{"formula": "BaCu₂Ga₅(010) surface", "sg": "Immm", "case": "thickness t = 14.2 Å", "xc": "r2SCAN+SOC", "remark": "doubtful: it includes the strain energy of another functional's geometry", "surface energy per unit area [J/m2]": 0.9}
{"formula": "Pd₃PtCu₄", "sg": "Im-3m", "xc": "PET-OMAD-S (machine-learned potential)", "Hill shear modulus [GPa]": 43.86, "aggregate Young's modulus Y (VRH) [GPa]": 121.5, "maximum zone-centre phonon frequency ω_max of the modelled cell [1/cm]": 240.6, "alloy formation enthalpy from the Pm-3m parent compounds PdCu and PtCu [meV/atom]": -10.62, "Poisson's ratio (Voigt–Reuss–Hill average)": 0.385}